With r2SCAN+rVV10//rev-vdW-DF2, we obtain for SiH₃N(CH₃)₂ on Ni-terminated δ-Ni₂Si(100) (b < a < c setting) with 13.4 Si nm⁻² preadsorbed (1.05 nm² cell) (remark: the same calculation in rev-vdW-DF2 missed its lab check on clean surfaces; the surface itself rearranges) a surface binding energy of the adsorbate, Eb (negative if bound) of -1.29 eV.
Calculations on N₂ on PF₃-precovered Mo(110) (3.6 PF₃/nm²) (1.12 nm² cell) with RPBE//rev-vdW-DF2 (remark: the same calculation in rev-vdW-DF2 missed its lab check on clean surfaces) yield a surface binding energy of the adsorbate, Eb (negative if bound) of -0.82 eV and an adsorption energy penalty vs. the clean surface (positive = weaker binding) of -0.04 eV.
Calculations on HfCp2Me2 adsorbed on bare θ-TaN(0001), ending in Ta (coverage 1.12 per nm², intact) with rev-vdW-DF2 (remark: the same calculation in r2SCAN+rVV10 missed its lab check; partly dissociated, with a bond stretched by over 18%; the surface is metastable, as it has a lower form; at best metastable, as a reacted form is lower in r2SCAN+rVV10) yield an adsorption energy, negative when adsorption is favourable of -3.01 eV.
Calculations on SiCl4 adsorbed on Si-terminated NbSi2(10-12) precovered with 5.2 I per nm² (1.53 nm² cell) with r2SCAN+rVV10//rev-vdW-DF2 (remark: the same calculation in rev-vdW-DF2 missed its lab check on clean surfaces) yield a surface binding energy of the adsorbate, Eb (negative if bound) of -0.48 eV and an adsorption energy penalty vs. the clean surface (positive = weaker binding) of -0.07 eV.
Calculations on HCOOH adsorbed on Rh(111) precovered with 1.3 acac per nm² (1.57 nm² cell, acac: acetylacetonate) with optB88-vdW//rev-vdW-DF2 (remark: the same calculation in rev-vdW-DF2 missed its lab check on clean surfaces) yield a surface binding energy of the adsorbate, Eb (negative if bound) of -0.89 eV.
With rev-vdW-DF2, we obtain for CH₄ on the Al/Ir-terminated (110) surface of IrAl at an initial CH₃ coverage of 7.8 nm⁻² (1.02 nm² cell) (remark: this method missed its lab check on clean surfaces) a surface binding energy of the adsorbate, Eb (negative if bound) of -0.12 eV and an adsorption energy penalty vs. the clean surface (positive = weaker binding) of 0.01 eV.
With RPBE-D3//r2SCAN+rVV10, we obtain for Ru(EtCp)2 adsorbed on bare β-Ga2O3(010) (coverage 0.73 per nm², intact) (remark: not checked against measurements; the surface is metastable, as it has a lower form) an adsorption energy, negative when adsorption is favourable of -1.20 eV.
Calculations on ZnEt2 adsorbed on TiN(111), with a full layer of F in the places of the next N (coverage 1.08 per nm², intact) with vdW-DF2 (remark: not checked against measurements; an idealized termination) yield an adsorption energy, negative when adsorption is favourable of -0.45 eV.
Calculations on CH₄/NiAl(100) (Al-terminated) with r2SCAN+rVV10//rev-vdW-DF2 (remark: the same calculation in rev-vdW-DF2 missed its lab check) yield a surface binding energy of the adsorbate, Eb (negative if bound) of -0.11 eV.
Calculations on Hf(NEtMe)4 adsorbed on bare bixbyite In2O3(111) (coverage 0.56 per nm², intact) with r2SCAN+rVV10 (remark: not checked against measurements) yield an adsorption energy, negative when adsorption is favourable of -3.17 eV.
Calculations on IrCl(CO)₃ adsorbed on Si-terminated IrSi(011) (b < a < c) precovered with 19.1 Ir nm⁻² (1.57 nm² cell) with RPBE//rev-vdW-DF2 (remark: the same calculation in rev-vdW-DF2 missed its lab check on clean surfaces; an adsorbed state may be short-lived; it may split as it lands) yield a surface binding energy of the adsorbate, Eb (negative if bound) of -1.96 eV.
With HSE06-D3//r2SCAN+rVV10, we obtain for SiMe3(NMe2) adsorbed on hydroxylated α-Al2O3(1-102), with 4.1 terminal OH and 4.1 bridging OH per nm² (coverage 0.82 per nm², intact) (remark: not checked against measurements) an adsorption energy, negative when adsorption is favourable of -0.90 eV.
With optB88-vdW//rev-vdW-DF2, we obtain for SiH₃N(CH₃)₂ on Co/Si-terminated CoSi(100) with 13.7 preadsorbed Si atoms per nm² (1.17 nm² cell) (remark: the same calculation in rev-vdW-DF2 missed its lab check on clean surfaces) a surface binding energy of the adsorbate, Eb (negative if bound) of -1.00 eV.
With r2SCAN+rVV10, we obtain for ZnEt2 adsorbed on bare monoclinic ZrO2(001) (coverage 0.93 per nm², intact) (remark: not checked against measurements; the surface is metastable, as it has a lower form) an adsorption energy, negative when adsorption is favourable of -1.87 eV.
With optB88-vdW//rev-vdW-DF2, we obtain for RuF₄ on Al/Ru-terminated RuAl(110) (remark: the same calculation in rev-vdW-DF2 missed its lab check; some starts fell apart, so it may be short-lived) a surface binding energy of the adsorbate, Eb (negative if bound) of -5.46 eV and an energy of formation from Ru(s), HF(g) and H₂(g) of -1.75 eV.
Calculations on InMe3 adsorbed on α-cristobalite SiO2(101) with 4.9 NH2 per nm² (coverage 0.61 per nm², intact) with HSE06-D3//r2SCAN+rVV10 (remark: not checked against measurements; the surface is metastable, as it has a lower form) yield an adsorption energy, negative when adsorption is favourable of -1.18 eV.